DFT-r2SCAN predicts that zirconium sulfide (ZrS₂) (Fm-3m, #225) (remark: doubtful: it includes the strain energy of another functional's geometry) has an E_f of -1.51 eV per atom. In experiments on ZrS2 (hexagonal, P-3m1), the formation enthalpy is -577.4 kJ/mol (298 K). DFT-PBEsol predicts that ordered Ga₀.₅In₁.₅O₃ (Pm, #6) (+1% uniaxial strain parallel to [100]) has an energy difference ΔE with respect to the unstrained lattice of 0.550 meV atom⁻¹ and a σ_uniaxial (tensile > 0) of 1.532 GPa. DFT-r2SCAN gives lithium calcium rhenium oxide (LiCa₂ReO₆) (Fm-3m, #225) an E_f of -2.47 eV per atom. DFT-PBEsol gives GeC (R3m, #160) a volume of 11.9 Å3/atom. DFT-PBEsol gives barium strontium hafnium oxide (BaSr₂Hf₃O₉) (P-3m1, #164) a volume of 13.9 Å3/atom. SevenNet-0 (machine-learned potential) gives TaK₂SbO₆ (Fm-3m, #225) a lowest optical-branch frequency at the BZ center (negative for an imaginary mode) of 130.5 cm⁻¹. PBE+U gives barium chromium iron oxide (BaCrFeO₄) (Cm, #8) a largest on-site spin moment of 4.130 μ_B. SCAN predicts that titanium nickel germanide (TiNiGe₂) (Pmn2₁, #31) (ε_biax = -1.5% in the (001) plane) has a calculated band gap E_g of 0.00 eV.